DFT results

Compound & Case & Method & Remark & E_vac − E_CBM [eV] \\
\hline
In3GaS4 & sheet, +1% biaxial strain in its plane & r²SCAN & doubtful & 4.39 \\
MoSe2 & two-dimensional structure, biaxially strained in plane by -1% & HSE06@PBE & - & 3.37 \\
BiTeCl & sheet, -1.6% uniaxial strain along a shortest lattice vector & SCAN & doubtful & 4.02 \\
MoO3 & two-dimensional structure, biaxially strained in plane by +1% & HSE06@PBE & - & 6.25 \\
Bi2Se3 & two-dimensional structure & GGA-PBE & - & 5.13 \\
CdTeMoO6 & two-dimensional structure & HSE06@PBE & - & 4.05 \\
InBiTe3 & two-dimensional structure & SCAN & doubtful & 4.68 \\
Cu2WS4 & sheet, +4% uniaxial strain in its plane, at right angles to a shortest lattice vector & HSE & - & 3.99 \\
ordered W0.5Mo0.5O3 & two-dimensional structure, in-plane uniaxial ε = +1%, ⊥ shortest lattice translation & GGA-PBE & doubtful & 7.36 \\
PbSnO2 & sheet, +4% biaxial strain in its plane & GGA-PBE & doubtful & 3.28 \\
Bi2MnS4 & two-dimensional structure & GGA-PBEsol & - & 4.68 \\
SnSb2Te4 & two-dimensional structure, biaxially strained in plane by +1.5% & r²SCAN & - & 4.43 \\
AsI3 & two-dimensional structure & DFT-LDA & - & 4.05 \\
Sb4Se3Te3 & sheet, +1.5% biaxial strain in its plane & GGA-PBEsol & doubtful & 4.51 \\
GeSe & two-dimensional structure & GGA-PBE & - & 3.39 \\
GaSe & two-dimensional structure & HSE06@PBE & - & 3.30 \\
Ge2CO2 & sheet, -3% biaxial strain in its plane & GGA-PBEsol & - & 5.72 \\
BiSc2SbSe4Te2 & two-dimensional structure, biaxially strained in plane by -2% & GGA-PBEsol & doubtful & 3.29 \\
WSeTe & two-dimensional structure & HSE & doubtful & 3.69 \\
ordered In0.5Ga0.5S0.5Se0.5 & two-dimensional structure, biaxially strained in plane by -1.5% & GGA-PBEsol & doubtful & 4.20 \\
BiSbSe2Te & two-dimensional structure & GGA-PBEsol & - & 4.76 \\
PtTe2 & sheet & GGA-PBEsol & - & 4.07 \\
H2FeO2 & two-dimensional structure, biaxially strained in plane by -0.5% & r²SCAN & - & 1.06 \\
ordered MoS0.5Se1.5 & two-dimensional structure, +1.6% uniaxial strain along the shortest lattice vector & GGA-PBEsol & doubtful & 3.80 \\
SnSO4 & sheet, -0.5% biaxial strain in its plane & GGA-PBEsol & - & 3.64 \\
SnBr2 & two-dimensional structure & HSE & - & 3.96 \\
ordered Sn0.5Si0.25Ge0.25Se2 & two-dimensional structure, biaxially strained in plane by +2.4% & r²SCAN+rVV10 & - & 5.91 \\
ordered W0.5Mo0.5Se1.5Te0.5 & two-dimensional structure, uniaxially strained by +1.5% along a shortest lattice vector, transverse dimensions unchanged & GGA-PBEsol & doubtful & 4.02 \\
Sb2SeTe2 & two-dimensional structure, biaxially strained in plane by +1.5% & DFT-LDA & doubtful & 5.07 \\
Sb2Te3 & sheet, +1.6% uniaxial strain along a shortest lattice vector & GGA-PBEsol & - & 4.38 \\
Cd2AsBr & sheet & r²SCAN & doubtful & 4.40 \\
ordered HfS1.5Se0.5 & two-dimensional structure & GGA-PBEsol & doubtful & 5.43 \\